Calculated properties

Hf2Sn (Cmmm) by r2SCAN → plasma frequency 3.34 eV, rms Fermi velocity 4.05 ×10⁵ m/s, resistivity times mean free path 19.1 ×10⁻¹⁶ Ω m², lowest plasma frequency 3.16 eV, highest plasma frequency 3.55 eV, resistivity times mean free path along best axis 16.9 ×10⁻¹⁶ Ω m²
Ga3Ge3Sc10 (P-62m) by r2SCAN → plasma frequency 1.18 eV, rms Fermi velocity 1.54 ×10⁵ m/s, resistivity times mean free path 58.9 ×10⁻¹⁶ Ω m², lowest plasma frequency 1.07 eV, highest plasma frequency 1.24 eV, resistivity times mean free path along best axis 54.4 ×10⁻¹⁶ Ω m²
Hf2MgPt2 (P4/mbm) by r2SCAN → plasma frequency 3.90 eV, rms Fermi velocity 4.14 ×10⁵ m/s, resistivity times mean free path 14.4 ×10⁻¹⁶ Ω m², lowest plasma frequency 3.22 eV, highest plasma frequency 4.99 eV, resistivity times mean free path along best axis 9.25 ×10⁻¹⁶ Ω m²
Cu5Sc4Ti (P4/mmm) by r2SCAN → plasma frequency 4.35 eV, rms Fermi velocity 4.34 ×10⁵ m/s, resistivity times mean free path 12.0 ×10⁻¹⁶ Ω m², lowest plasma frequency 3.03 eV, highest plasma frequency 4.88 eV, resistivity times mean free path along best axis 9.88 ×10⁻¹⁶ Ω m²
GdAu (Cmcm) by r2SCAN → plasma frequency 3.58 eV, rms Fermi velocity 4.42 ×10⁵ m/s, resistivity times mean free path 17.7 ×10⁻¹⁶ Ω m², lowest plasma frequency 3.42 eV, highest plasma frequency 3.77 eV, resistivity times mean free path along best axis 15.2 ×10⁻¹⁶ Ω m²
Sc2Fe2C3 (C2/m) by r2SCAN → plasma frequency 1.28 eV, rms Fermi velocity 1.55 ×10⁵ m/s, resistivity times mean free path 50.5 ×10⁻¹⁶ Ω m², lowest plasma frequency 1.15 eV, highest plasma frequency 1.39 eV, resistivity times mean free path along best axis 42.6 ×10⁻¹⁶ Ω m²
Co8GaZr3 (P3m1) by r2SCAN → plasma frequency 1.29 eV, rms Fermi velocity 1.07 ×10⁵ m/s, resistivity times mean free path 34.4 ×10⁻¹⁶ Ω m², lowest plasma frequency 0.75 eV, highest plasma frequency 1.49 eV, resistivity times mean free path along best axis 26.4 ×10⁻¹⁶ Ω m²
MgCoNiGa (F-43m) by r2SCAN → plasma frequency 4.50 eV, rms Fermi velocity 5.75 ×10⁵ m/s, resistivity times mean free path 14.4 ×10⁻¹⁶ Ω m²